[DFT-PBEsol] W at the Σ3(111)[1-10] coherent twin boundary in fcc Rh, number of solute atoms per unit GB area = 1.33 nm⁻² (remark: the same calculation in r2SCAN missed its lab check): min. E_seg, E(most stable segregation site) − E(most stable site in bulk Rh) = -0.07 eV